First-principles data

Task: estimate the HSE06 result for the Ni-Pd-Cu compound Ni5PdCu2 (space group I4/mmm) (remark: doubtful).
Answer: minimum optical phonon frequency ω_min at the Γ point (imaginary modes negative) 100.9 cm^-1